Calculated properties

[r²SCAN on HSE06 geometries] zinc-blende SiGe [F-43m], Hg on Si's site, an ordered alloy, charge -1, spin 1/2, about Cs symmetry, nucleus: Hg with 4 Ge at 2.50 to 2.63 Å, part of the defect, 2.63 Å from the atom with the most spin (remark: sensitive to the k-mesh; the isotropic part lacks core polarization): isotropic hyperfine constant a_iso of mercury-199 = -372 MHz, anisotropic ¹⁹⁹Hg hyperfine constant b (A∥ = a + 2b) = 126 MHz
[HSE] MgO [Fm-3m], Hg on Mg's site, charge +2, spin 1, about Oh symmetry, nucleus: Hg with 6 O at 2.15 to 2.16 Å, part of the defect and with the most spin (remark: the isotropic part lacks core polarization): isotropic hyperfine constant a_iso of mercury-199 = -1660 MHz, anisotropic ¹⁹⁹Hg hyperfine constant b (A∥ = a + 2b) = 0.00 MHz
[DD-PBE0 on HSE06 geometries] beta-Ga2O3, mercury at the gallium position (Hg_Ga), charge +1, spin 1, on the Ga site with 6 O at a mean 2.00 Å, about Cs symmetry, nucleus: Hg with 6 O at 2.09 to 2.20 Å, part of the defect and with the most spin (remark: the isotropic part lacks core polarization): isotropic hyperfine constant a_iso of mercury-199 = -1751 MHz, anisotropic ¹⁹⁹Hg hyperfine constant b (A∥ = a + 2b) = -18.2 MHz